- Al4 As4 In1 Sb1 (space group Imm2): PBEsol (remark: without LO-TO splitting) highest-frequency Γ mode without LO–TO splitting 364 cm-1
- potassium calcium magnesium phosphide (K2CaMgP2) (space group P-4m2): PBEsol enthalpy of formation -0.71 eV atom⁻¹
- Ca3 Ge2 Sn1 Te6 (space group P1): PET-MAD-S 1.6 (machine-learned potential) bulk modulus 34 GPa
- RuCuBi2O6 (space group R3), at 6 GPa: PBEsol (remark: not the ground state) net magnetization 0.22 Bohr magnetons per atom
- Al4 S2 Se1 Te1 (space group R3m), at 4 GPa: r²SCAN+D3(BJ) volumetric change -9.166 %
- molybdenum titanium nitride (MoTi3N4) (space group Pmmm): r2SCAN D_calc 6.381 g/cm3, average nearest-neighbor distance 2.107 angstrom, unit cell dimension a 2.988 angstrom, b 4.263 angstrom, c lattice constant 6.039 angstrom, ⟨dNN⟩ (Mo site, 6-fold coordination) 2.158 angstrom
- Ca2AgAlTe4 (space group I-42m): PBEsol+D3(BJ) harmonic mean of the directional hole effective masses 2.062 m0
- SrCo2Pb2 intermetallic (space group I4/mmm), on the lattice of SrCo2Sn2: HSE06 (remark: without LO-TO splitting) highest-frequency Γ mode without LO–TO splitting 247 cm-1
- Ge2Sb2S2Te3 (space group R3m): r²SCAN+rVV10 volume 27.3 Å3/atom
- Mg3Y6AlIn2 intermetallic (space group Immm): r2SCAN D_calc 4.586 g/cm3, average nearest-neighbor distance 3.203 angstrom, unit cell dimension a 5.276 angstrom, b 7.480 angstrom, c lattice constant 15.83 angstrom, mean separation ⟨d⟩ between aluminum and its 8 closest neighbors 3.188 angstrom
- copper aluminum diselenide (space group P63/mmc): PBEsol (remark: without LO-TO splitting) highest-frequency Γ mode without LO–TO splitting 389 cm-1
- BaAuSn (space group P63/mmc), +1.5% biaxial strain in the (11-20) plane, other dimensions held: HSE06 lowest zone-centre optic mode frequency (negative when imaginary) 29.82 cm-1